formula	system	functional	remark	Franck–Condon energy EFC in final charge state 0, from the ground-state geometry of initial charge state -1 [eV]	Huang–Rhys factor in charge state 0, starting from the geometry of charge state -1	accepting-mode phonon energy ħΩ for charge state 0, along the 0/-1 configuration coordinate [meV]	Franck–Condon energy EFC in final charge state -1, from the ground-state geometry of initial charge state 0 [eV]	Huang–Rhys factor in charge state -1, starting from the geometry of charge state 0	accepting-mode phonon energy ħΩ for charge state -1, along the 0/-1 configuration coordinate [meV]
monoclinic ZrO2	chlorine at the oxygen position, O site with 3 Zr ligands, mean bond length 2.09 Å, net spin moment 1 μB when the charge is 0 and 0 μB when it is -1	HISS	a lower electronic state was found; such values missed their lab check	0.71	14	39	0.56	11	38